First-principles data

## reaction Ir(MeCp)(chd)* → Ir(chd)* + (MeCp)* on Ir(111) precovered with 5.6 CO per nm², 1.61 nm² cell, chd: 1,3-cyclohexadiene
rev-vdW-DF2 results
remark: this method missed its lab check on clean surfaces' barriers; the clean surface's value is doubtful; DFT didn't follow the whole path; it binds differently on the clean surface; the clean surface's cell may differ in width
E_TS(covered) − E_TS(clean), both relative to the gas phase: 0.72 eV

## reaction Ru(C2H5)Cp(CO)2* → Ru(C2H5)(CO)2* + (Cp)* on Ru(10-15) precovered with 8.9 NH per nm², 1.69 nm² cell
r²SCAN+rVV10//rev-vdW-DF2 results
remark: the same calculation in rev-vdW-DF2 missed its lab check on clean surfaces' barriers; the barrier may be too high, as the path starts above the reactants' lowest state; only an estimate, as no saddle converged; it binds differently on the clean surface; the clean surface's value is doubtful
E_TS(covered) − E_TS(clean), both relative to the gas phase: 4.13 eV